Computed values

Formula, Symmetry, System, Method, Remark, Result
gas-phase dissociative ionization e⁻ + GaMe(iPr) → GaMe + iPr⁺ + 2 e⁻, -, -, B2GP-PLYP-D3(BJ)//ωB97X-D3(BJ), not checked against measurements, thermochemical threshold at 0 K 8.37 eV
aqueous cleavage of the Si-O bond of Si(C3H7)(OH)2-OSiH3 (a cluster model of a low-k film or a silane's monolayer) by water (helped by H3PO4), -, "3 added explicit waters, c(etchant) = 1 mol/L, along the associative path", PBE0-D3(BJ)/SMD//B3LYP-D4, this method missed its lab check, "ΔG(separated reactants → reactant complex) at 25 °C 24.5 kJ/mol; relative Gibbs energy of TS1 (Si-O formation, 25 °C, separated reactants taken as zero) 87.7 kJ/mol; Gibbs free energy change for forming the intermediate adduct from the separated reactants at 25 °C 75.4 kJ/mol; ΔG(TS2, Si–O cleavage + 2 H transfers) vs. separated reactants at 25 °C 91.4 kJ/mol; relative Gibbs energy of the post-reaction complex (25 °C, separated reactants as zero) 35.7 kJ/mol"
gas-phase reaction MoOBr3 + H2 → Mo(O)HBr2 + HBr, -, -, ωB97M-V//PBE0-D3(BJ), not checked against measurements, 298 K reaction enthalpy 81.1 kJ/mol; reaction free energy at 298 K and 1 bar 73 kJ/mol; reaction free energy at 500 K and 1 bar 66 kJ/mol; reaction free energy at 700 K and 1 bar 60 kJ/mol
aqueous ligand substitution [La(H2O)9]³⁺ + NH3 → [La(NH3)(H2O)7]³⁺ + 2 H2O, -, -, ωB97M-V/SMD//B3LYP-D4 with no outer waters, this method missed its lab check; the method's mean absolute error on like measurements is 8.1 log units, log10 of the stability constant at 25 °C -0.4; standard Gibbs free energy change for the reaction at 25 °C 2.0 kJ/mol
monoclinic hafnium dioxide, No. 14, "Sn(Hf)-Mg(Hf) pair, charge 0, atom: Mg with 7 O at 2.03 to 2.31 Å, part of the defect", HSE06 ΔSCF on r2SCAN geometries, "such values missed their lab check, which had only other elements; the frozen core may make Mg's shifts 10 to 20% too large", Mg 2p core-level binding energy shift relative to substitutional Mg on the Hf site in charge state -2 0.63 eV
fragmentation of gas-phase W(CO)(N2)⁺ to N2⁺ and neutral W(CO), -, -, ωB97M-V//ωB97X-D3(BJ), "not checked against measurements; unsure, as CCSD(T) disagrees; a ground state's spin is unsure", ΔE_diss(0 K) 10.33 eV
amorphous-phase SiO2, -, "reaction Si-O + CH3OH → Si-OCH3 + H-O of one molecule with one Si-O bond, product of attack on a representative 1.61 Å Si–O bond, attacked Si initially coordinated by 4 O, leaving O by 2 Si at 158° to that bond", r2SCAN+rVV10, a learned potential made the glass, partial charge of the attacked silicon from Bader analysis 3.25 e; AIM charge on the departing oxygen atom -1.46 e; q_Bader(O of the molecule) -1.39 e; partial charge (Bader) on the transferred H 0.66 e
the reaction CH2CCH2* → CH2CCH* + H* on Ir(111), -, -, harmonic transition-state theory on RPBE//rev-vdW-DF2, -, "200 °C forward rate constant, log10(k/s⁻¹) 8.9; 300 °C forward rate constant, log10(k/s⁻¹) 9.6; 400 °C forward rate constant, log10(k/s⁻¹) 10.1; log10 of the backward rate constant in site⁻¹ s⁻¹ at 300 °C and unit coverages 7.8; log10 of the reactive sticking coefficient at 300 °C 0.0"